SrNb₃O₆ (P6₃/mcm, No. 193); r²SCAN; mean surface energy of the equilibrium shape: 1.33 J/m²; share of the equilibrium shape on its main form of face: 38 %; flatness of the equilibrium shape: 1.21; elongation of the equilibrium shape: 1; sphericity of the equilibrium shape: 0.95; formation energy of a 5 nm particle: -2.721 eV per atom
Hf2ZrPbB5 (P-6m2); r²SCAN; mean surface energy of the equilibrium shape: 0.62 J/m²; share of the equilibrium shape on its main form of face: 83 %; flatness of the equilibrium shape: 10.28; elongation of the equilibrium shape: 1
RbKLi₂Mn₄As₄ (Pmma, No. 51); r²SCAN; mean surface energy of the equilibrium shape: 0.22 J/m²; share of the equilibrium shape on its main form of face: 80 %; flatness of the equilibrium shape: 7.04; elongation of the equilibrium shape: 1.02; formation energy of a 5 nm particle: -0.618 eV per atom
KSc₃Zr₂S₆ (R-3m, No. 166); r²SCAN; mean surface energy of the equilibrium shape: 0.65 J/m²; share of the equilibrium shape on its main form of face: 47 %; flatness of the equilibrium shape: 1.25; elongation of the equilibrium shape: 1; sphericity of the equilibrium shape: 0.87; formation energy of a 5 nm particle: -1.780 eV per atom
RbHfON (P4/nmm, No. 129), face: (0 0 1); r2SCAN+rVV10; mean surface energy of the equilibrium shape: 0.63 J/m²; share of the equilibrium shape on its main form of face: 62 %; flatness of the equilibrium shape: 3.31; elongation of the equilibrium shape: 1; sphericity of the equilibrium shape: 0.70; formation energy of a 5 nm particle: -2.114 eV per atom
CaAs₂O₄ (P4₂/mbc, No. 135); r²SCAN (remark: with most of the surface rearranged); mean surface energy of the equilibrium shape: 0.25 J/m²; share of the equilibrium shape on its main form of face: 98 %; flatness of the equilibrium shape: 1.07; elongation of the equilibrium shape: 1; sphericity of the equilibrium shape: 0.86; formation energy of a 5 nm particle: -1.821 eV per atom
Hf₂Zr₇InC₈Sb (R3m, No. 160); r²SCAN; mean surface energy of the equilibrium shape: 0.51 J/m²; share of the equilibrium shape on its main form of face: 85 %; flatness of the equilibrium shape: 11.02; elongation of the equilibrium shape: 1
Tm₆CuSb₂ (P-62m, No. 189), face: (0 0 1); r²SCAN; mean surface energy of the equilibrium shape: 1.08 J/m²; share of the equilibrium shape on its main form of face: 38 %; flatness of the equilibrium shape: 1; elongation of the equilibrium shape: 1.1; sphericity of the equilibrium shape: 0.97
Hf₂Zr₄Pb₂SnC₄ (P-6m2, No. 187); r²SCAN; mean surface energy of the equilibrium shape: 0.63 J/m²; share of the equilibrium shape on its main form of face: 74 %; flatness of the equilibrium shape: 5.09; elongation of the equilibrium shape: 1; sphericity of the equilibrium shape: 0.59; formation energy of a 5 nm particle: -0.689 eV per atom
Cs₃Zn₂InBi₃ (Pmmn, No. 59); r2SCAN+rVV10; mean surface energy of the equilibrium shape: 0.25 J/m²; share of the equilibrium shape on its main form of face: 50 %; flatness of the equilibrium shape: 1.95; elongation of the equilibrium shape: 1.06; sphericity of the equilibrium shape: 0.82; formation energy of a 5 nm particle: -0.294 eV per atom
Zr₃Be₂Pb₂Si₂ (P-3m1, No. 164); r²SCAN; mean surface energy of the equilibrium shape: 1.02 J/m²; share of the equilibrium shape on its main form of face: 53 %; flatness of the equilibrium shape: 2.33; elongation of the equilibrium shape: 1; sphericity of the equilibrium shape: 0.81; formation energy of a 5 nm particle: -0.357 eV per atom
KNa₂Zr₅Ni₄Cu₂Sn₆ (P3m1, No. 156); r2SCAN+rVV10; mean surface energy of the equilibrium shape: 0.41 J/m²; share of the equilibrium shape on its main form of face: 80 %; flatness of the equilibrium shape: 7.05; elongation of the equilibrium shape: 1; sphericity of the equilibrium shape: 0.52; formation energy of a 5 nm particle: -0.386 eV per atom